DFT results

RuAl (CsCl prototype) with Al-for-Ru substitution at the asymmetric (3 4̄ 0)/(2 1̄1 10) CSL boundary (Σ75, 52.2°), 1.5 antisites per square nanometer, most stable of the structures examined by DFT (PBEsol) (remark: not checked against measurements) -> avg. segregation energy per anti-site atom (ref. substitutional site in bulk RuAl, negative = attractive) -1.24 eV
Al substituting for Ru at the metastable form of the coincidence interface of RuAl(110) with O-terminated α-quartz SiO2(0001), antisite at an Ru site, 0.6 Å from the interface plane, 1.26 nm² of interface per antisite, matching 10:6 surface unit cells, rotated 0°, SiO₂ at 1.1% and -1% strain by r2SCAN meta-GGA (remark: not checked against measurements; an idealized interface, with no sites tried inside the SiO2; the partner has distorted; the clean interface may be only metastable; may not be fully relaxed; the host has moments that may be an artifact; the interface was relaxed in a higher electronic state) -> solute binding energy relative to a substitutional site in bulk RuAl, negative if bound -1.86 eV
S occupying Al sites at the coincidence-lattice interface of RuAl(110) against N-terminated TiN(111), solute on the most open Al site, one per 1.64 nm², 13:21 cell match, 11.3° rotation, TiN strain 1.7% and -1.2% by r2SCAN meta-GGA (remark: not checked against measurements; an idealized interface, with no sites tried inside the TiN) -> solute binding energy relative to a substitutional site in bulk RuAl, negative if bound 0.36 eV
Al-site P at the commensurate RuAl(110)/3C-SiC(111) heterointerface, Si-terminated on the SiC side, areal solute density 1/1.64 nm⁻², commensurate 13:20 surface cells, θ = 16.1°, ε(SiC) = 0.8%, -1.3% by DFT (PBEsol) (remark: not checked against measurements; an idealized interface, with no sites tried inside the SiC) -> segregation energy at the most stable site, relative to a substitutional site in bulk RuAl (negative = favorable segregation) -0.46 eV
Al substituting for Ru at the coincidence interface of RuAl(110) with Ta-terminated WC-type TaN(0001), one antisite atom per 1.51 nm², matched at 6:10 surface cells, rotated by 24.7°, TaN strained by 1.6% and -0.5% by RPBE (remark: not checked against measurements; an idealized interface, with no sites tried inside the TaN) -> segregation energy at the most stable site, relative to a substitutional site in bulk RuAl (negative = favorable segregation) 0.03 eV
S substituting for Ru at the coincidence interface of RuAl(110) with Ti(0001), one solute atom per 1.26 nm², matched at 10:18 surface cells, rotated by 5.3°, Ti strained by -2.2% and -4.2% by r2SCAN meta-GGA (remark: not checked against measurements; an idealized interface, with no sites tried inside the Ti; the solute relaxes over 1 Å off that site) -> segregation energy at the most stable site, relative to a substitutional site in bulk RuAl (negative = favorable segregation) -1.20 eV